Calculated properties

[r2SCAN on r2SCAN+rVV10 geometries] amorphous SiO2 surface with OH at an areal density of 4.1 nm⁻², intact adsorbed Ta(NMe2)5, θ = 0.69 nm⁻² (remark: one small patch, and a learned potential made the glass; the surface is metastable, as it has a lower form; at best metastable, as a reacted form is lower): ΔE_vac (adsorbate-covered minus adsorbate-free surface) = -0.42 eV
[r2SCAN on r2SCAN+rVV10 geometries] amorphous Al2O3 surface with OH at an areal density of 7.2 nm⁻², intact adsorbed SiH(NMe2)3, θ = 0.90 nm⁻² (remark: one small patch, and a learned potential made the glass; the surface is metastable, as it has a lower form): ΔE_vac (adsorbate-covered minus adsorbate-free surface) = -1.13 eV